DFT results

bare Pnma-NiSi(010) (shortest cell edge along b), Cl atom (bonded to Mo, and to Ni of the surface) of intact adsorbed MoOCl4, coverage 0.89 per nm² by r²SCAN ΔSCF on r²SCAN+rVV10 geometries (remark: its lab check passed, but had no case like this; the thin slab distorts; the surface is metastable, as it has a lower form; at best metastable, as a reacted form is lower) => Cl 2p3/2 XPS peak position on a Fermi-referenced binding-energy scale calibrated with one measured line 198.30 eV
clean (0001) surface of cobalt, Cl atom (bonded to 3 Co of the surface; one of 3 alike) of reacted Si2Cl6 (split into Cl3Si2 (on Co) and 3 × Cl (on Co)), coverage 1.19 per nm² by RPBE ΔSCF on r²SCAN+rVV10 geometries (remark: its lab check passed, but had no case like this; other products may be lower) => Cl 2p3/2 XPS peak position on a Fermi-referenced binding-energy scale calibrated with one measured line 198.52 eV